Simulation summary

According to r2SCAN+rVV10, the band of the bend of OH bonded to Hf and Si (one mode per cell) at the reacting site after the step Ge-O-H* + Hf(NMe2)4 → Ge-O-Hf(NMe2)3* + HNMe2 (earlier: GeCl4 binds at O-H and loses Cl as HCl, then H2O replaces the grafted group's Cl with OH, releasing HCl (three times)) on α-cristobalite SiO2(101) surface with 4.9 single silanol groups per nm² (1.6 nm² per periodic cell) (remark: such values missed their lab check in r2SCAN+rVV10; the product may have lower forms) has a harmonic vibrational frequency of 1009 cm⁻¹ and a harmonic frequency ω of the deuterated analog (D for H) of 785 cm⁻¹.